DFT-PBEsol gives a H dopant on an O site (H<sub>O</sub>) (site 3 of 5) in monoclinic gadolinium(III) oxide in C2/m (1 out of 18) a unit cell dimension a of 13.94 angstrom, a b lattice parameter of 3.558 angstrom, a unit cell dimension c of 8.706 angstrom, a ⟨d<sub>NN</sub>⟩ (dopant site, 4-fold coordination) of 2.428 angstrom and a per-atom volume change ΔV/V<sub>0</sub> of 0.269 %.

DFT-r2SCAN gives a Sr dopant on a Hf site (Sr<sub>Hf</sub>) (15-fold site) in Hf<sub>5</sub>Si<sub>3</sub> in P-31m (1 out of 30) a unit cell dimension a of 7.887 angstrom, a unit cell dimension c of 5.524 angstrom, a ⟨d<sub>NN</sub>⟩ (dopant site, 15-fold coordination) of 3.286 angstrom and a per-atom volume change ΔV/V<sub>0</sub> of 1.631 %.

DFT-r2SCAN predicts that Cu<sub>7</sub>Rh in Fm-3m has a unit cell dimension a of 7.233 angstrom.

DFT-r2SCAN gives TiNb<sub>3</sub>Hf<sub>3</sub>C<sub>7</sub> in Cm a unit cell dimension a of 5.552 angstrom, a b lattice parameter of 3.205 angstrom and a unit cell dimension c of 18.36 angstrom.